r2SCAN predicts that Ba₂V₂O₇ (barium divanadate) in C2/m has an orientationally averaged electronic relative permittivity εr,∞ of 3.303 and an isotropically averaged refractive index n(λ → ∞) of 1.817.
PBEsol predicts that SrCaSn3O8 in Cm has an orientationally averaged electronic relative permittivity εr,∞ of 3.749 and an isotropically averaged refractive index n(λ → ∞) of 1.936.
r2SCAN gives Rb3AuBr2 in Immm an orientationally averaged electronic relative permittivity εr,∞ of 2.765 and an isotropically averaged refractive index n(λ → ∞) of 1.663.
Experimentally, unstrained CaWO4 (scheelite, I41/a) has an electronic permittivity of 3.75 (along c), a refractive index of 1.918 (at 589 nm) and a size of the birefringence of 0.017 (single crystal, natural gem mineral). r2SCAN+D3(BJ) predicts that CaWO₄ (calcium wolframate) in I4₁/a (-1% [001] uniaxial strain) has an orientationally averaged electronic relative permittivity εr,∞ of 3.623, an isotropically averaged refractive index n(λ → ∞) of 1.903 and a birefringence Δn (ne − no) of 0.010.
PBEsol gives BaAg₂SiSeS₃ in Cm (remark: doubtful) an orientationally averaged electronic relative permittivity εr,∞ of 7.037 and an isotropically averaged refractive index n(λ → ∞) of 2.653.
PBEsol gives CuPS₃ in P4₂/mnm (+3.6% [001] uniaxial strain) (remark: doubtful) an orientationally averaged electronic relative permittivity εr,∞ of 7.790 and an isotropically averaged refractive index n(λ → ∞) of 2.791.
PBEsol predicts that Cd3Mg2SeTe4 in I-4m2 (at 1 GPa) (remark: doubtful) has an orientationally averaged electronic relative permittivity εr,∞ of 7.297 and an isotropically averaged refractive index n(λ → ∞) of 2.701.
r2SCAN+D3(BJ) gives ordered Mg₀.₂Cd₀.₈S in Imm2 an orientationally averaged electronic relative permittivity εr,∞ of 5.058 and an isotropically averaged refractive index n(λ → ∞) of 2.249.